DFT results

- Ti at the coincidence interface of Rh(111) with bcc Ta(110), substituting on the most open Rh site, one solute atom per 0.75 nm², matched at 6:5 surface cells, rotated by 19.5°, Ta strained by -0.4% and -2.4%: DFT-r2SCAN (remark: not checked against measurements; an idealized interface, with no sites tried inside the Ta) segregation energy from a substitutional site in bulk Rh (negative if bound) 1.17 eV